Computed values

amorphous InGaZnO4 with 6.9 OH per nm², Hf atom (in C6H16HfN2; bonded to 2 N, and to 3 O of the surface) of the adsorbed product of the step O-H* + O-Hf(NEtMe)3* → (O)2Hf(NEtMe)2* + HNEtMe (earlier: Hf(NEtMe)4 binds at O-H and loses NEtMe as HNEtMe), coverage 0.86 per nm² by r2SCAN+rVV10 (remark: one small patch, and a learned potential made the glass; the surface is metastable, as it has a lower form; the product may have lower forms) → Hf-N bond length (min) 2.03 Å, maximum Hf–N bond length 2.35 Å, shortest Hf–O_surf bond distance 1.88 Å, longest adsorbate–surface Hf–O bond 2.27 Å, vertical offset Δz from the highest non-H atom of the pre-adsorption surface 0.5 Å